First-principles data

* HCHO adsorbed on Mo(110) with a precoverage of 1.8 CH₂CHCHCH₂ nm⁻², 1.12 nm² of surface per periodic cell: rev-vdW-DF2 (remark: the layer has a lower arrangement that the search missed) shortest interfacial C–Mo bond, adsorbate C to surface Mo 2.29 Å, shortest interfacial H–Mo bond, adsorbate H to surface Mo 2.07 Å, shortest interfacial O–Mo bond, adsorbate O to surface Mo 2.09 Å, longest C-H bond length in the adsorbate 1.15 Å, C–O bond distance in the adsorbate 1.43 Å